Calculated properties

cubic RuAl(110)/rhombohedral CuInO$_2$(01$\bar{1}$2)
functional: r2SCAN+rVV10
shortest distance across: 1.84 Å
interface dipole: 0.64 eV

tetragonal CuMnAs(100)/chalcopyrite-type CuPN$_2$(110)
functional: r2SCAN+rVV10
shortest distance across: 1.95 Å
interface dipole: -1.11 eV

rhombohedral Ni$_3$Se$_2$(10$\bar{1}$1)/antiferroelectric PbZrO$_3$(001)
functional: r2SCAN+rVV10
shortest distance across: 2.00 Å
interface dipole: 0.96 eV

Pm-3m ScAl3(100) on Pnnm CaCl2(010)
functional: r2SCAN+rVV10
shortest distance across: 2.55 Å
interface dipole: 0.45 eV